Calculations on BaPdRhO₆ [P312] (at 300 K) with r2SCAN yield a median mean free path of heat-carrying phonons of 13 nm, a median speed of heat-carrying phonons of 2.5 km/s and a median lifetime of heat-carrying phonons of 6.6 ps.

Calculations on Cs3P6N11 [P4132] (at 300 K) with r2SCAN yield a median mean free path of heat-carrying phonons of 21 nm, a median speed of heat-carrying phonons of 2.4 km/s and a median lifetime of heat-carrying phonons of 25 ps.